Crystal  System  Theory  Binding energy of occupied level 1 (counted from the highest, with levels of like energy grouped) [eV]  Binding energy of occupied level 2 (counted from the highest, with levels of like energy grouped) [eV]  Binding energy of occupied level 3 (counted from the highest, with levels of like energy grouped) [eV]  Binding energy of occupied level 4 (counted from the highest, with levels of like energy grouped) [eV]  Binding energy of occupied level 5 (counted from the highest, with levels of like energy grouped) [eV]  Binding energy of occupied level 6 (counted from the highest, with levels of like energy grouped) [eV]
gaseous B(OEt)3  name: triethoxyborane (TEB)  G0W0@ωB97X-D3(BJ)//ωB97X-D3(BJ)  10.6  11.5  11.9  12.1  13.3  13.8